At the SevenNet-l3i5 (machine-learned potential) level, neutral In on the As site (In_As) (site 2 of 3) in AlAsInP in Pm (relative to the pure elements, supercell of 24 atoms) shows an energy of formation of 2.22 eV.
At the DFT-PBE level, a neutral vacant W site (Va_W) in MoSi4W in Cmmm (relative to the pure elements, supercell of 36 atoms) (remark: doubtful: it includes the strain energy of another functional's geometry) shows an energy of formation of 3.20 eV.